Formula, Symmetry, System, Method, Remark, Result
ordered InBr₀.₈I₀.₂, "C2/m, No. 12", +2.4% [001]/[010] shear strain, r2SCAN, doubtful, average electron effective mass 0.28 m₀
AlCdPt₂, "P4/mmm, No. 123", -, r2SCAN, -, Debye temperature from elastic wave velocities 258.1 K
CaO₃Ta, "I4/mcm, No. 140", -, SevenNet-0 (machine-learned potential), -, V/N 13 Å³ per atom
Ag₄AuZn₄, "I4/mmm, No. 139", -, LDA, -, DOS within ~0.2 eV of E_F 0.288 states/eV per atom